First-principles data

According to DFT (r2SCAN), orthorhombic Ba₃SrZr₂O₈ (space group Amm2, no. 38) (remark: doubtful) has a reciprocal of the direction-averaged inverse hole effective mass of 1.861 m_0.

At the PW91 level, a (1 0 0) slab of beta-gallium sesquioxide (d_slab = 12.1 Å) shows an ionisation energy of 7.1 eV.

At the DFT (r2SCAN) level, Ti3VO8 (space group Cm) (remark: doubtful) shows a reciprocal of the direction-averaged inverse hole effective mass of 4.698 m_0.

At the DFT (r2SCAN) level, N substituting for O in SrCu2O2 (space group I41/amd) (25% N) shows an a of 5.477 Å, a c-axis lattice parameter of 9.890 Å, an average distance from the dopant site to its 2 nearest neighbors of 1.799 Å and a per-atom volume change ΔV/V0 of 1.208 %.

At the DFT (LDA) level, a (0001)-oriented film of lutetium sesquioxide (Lu₂O₃) (around 12 Å in thickness) shows an ionisation energy of 6.9 eV.

According to HSE06@PBE, a (11-20) slab of rhombohedral SrSnSe₂ (space group R-3m, no. 166) (d_slab = 4.4 Å) has an ionisation energy of 4.9 eV.

According to DFT (LDA), the (100) surface of Ni2GaAs (space group Pmn21) (6.9 Å film) has a density of states within about 0.2 eV of the Fermi energy of 0.503 states/eV per atom.

At the vdW-DF-cx level, Mo12IrRhNi2 (space group Fm-3) shows a calculated band gap of 0.0 eV.